First-principles data

Compound, Space group, System, Functional, Remark, Result
β-germanium nitride, -, +2.25% uniaxial strain along [1-100], GLLB-SC, doubtful, harmonic average of the effective mass of holes over crystal directions 8.709 m_e
TiSiO4 (titanium orthosilicate), P-4m2, at 5 GPa, DFT (PBEsol), -, cell volume per atom 9.0 Å^3/atom
WP, P-6m2, at 10 GPa, DFT (PBE), -, DOS within ~0.2 eV of E_F 0.367 states/eV per atom; Fermi-surface average of v_F 7.030 10⁵ m/s
CuVO2S, P4/mmm, -, MACE-MPA-0 (machine-learned potential), -, elastic tensor component C44 19.06 GPa; ν_H 0.299